orthorhombic Rb₇Na₄SrCe₄F₂₄ [Cmm2]
functional: r2SCAN+U
calculated density: 4.08 g cm⁻³
formation energy with respect to competing phases: 71 meV atom⁻¹

tetragonal Ta₄NiB [P4/mcc]
functional: r²SCAN
calculated density: 15.16 g cm⁻³
formation energy with respect to competing phases: 31 meV atom⁻¹
cohesive energy (E_coh): 7.52 eV per atom
total DOS at the Fermi energy: 0.45 per eV per atom

Sr3Al2O6 [R-3]
functional: r2SCAN+rVV10
calculated density: 4.09 g cm⁻³
formation energy with respect to competing phases: 34 meV atom⁻¹
cohesive energy (E_coh): 5.99 eV per atom

orthorhombic Sr₂CuF₆ [Cmce]
functional: r2SCAN+rVV10
calculated density: 4.43 g cm⁻³
formation energy with respect to competing phases: 3 meV atom⁻¹
cohesive energy (E_coh): 4.96 eV per atom
lab value: Sr2CuF6 (P-4b2): density = 4.29 g/cm³ (powder, direct density measurement)

CaLaAuSi3 [Fmmm]
functional: r²SCAN
calculated density: 5.83 g cm⁻³
formation energy with respect to competing phases: -5 meV atom⁻¹
cohesive energy (E_coh): 4.71 eV per atom
total DOS at the Fermi energy: 0.38 per eV per atom

Nd2BC [C2/m]
functional: r2SCAN+D4
calculated density: 5.93 g cm⁻³
formation energy with respect to competing phases: -17 meV atom⁻¹
total DOS at the Fermi energy: 0.56 per eV per atom

tetragonal gadolinium disilicide
functional: r²SCAN
calculated density: 6.08 g cm⁻³
formation energy with respect to competing phases: 41 meV atom⁻¹
cohesive energy (E_coh): 5.03 eV per atom
total DOS at the Fermi energy: 0.46 per eV per atom
lab value: density = 6.19 g/cm³ (tetragonal)

HfTa3C4 [Cmmm]
functional: r²SCAN
calculated density: 14.01 g cm⁻³
formation energy with respect to competing phases: -2 meV atom⁻¹
cohesive energy (E_coh): 8.40 eV per atom
total DOS at the Fermi energy: 0.29 per eV per atom

tetragonal Ag₂MgSiTe₄ [I4̄2m]
functional: r2SCAN+rVV10
calculated density: 5.24 g cm⁻³
formation energy with respect to competing phases: 29 meV atom⁻¹
cohesive energy (E_coh): 3.15 eV per atom

CeNiCuGe2 [P4/nmm]
functional: r²SCAN
calculated density: 8.01 g cm⁻³
formation energy with respect to competing phases: -15 meV atom⁻¹
cohesive energy (E_coh): 4.71 eV per atom
total DOS at the Fermi energy: 0.63 per eV per atom

tetragonal MgHg₄Te₅ [I4̄m2]
functional: r2SCAN+rVV10
calculated density: 7.05 g cm⁻³
formation energy with respect to competing phases: 7 meV atom⁻¹
cohesive energy (E_coh): 2.04 eV per atom

orthorhombic Cd₃SbO₄(BO₃) [Pna2₁]
functional: r²SCAN
calculated density: 5.85 g cm⁻³
formation energy with respect to competing phases: 127 meV atom⁻¹
cohesive energy (E_coh): 4.22 eV per atom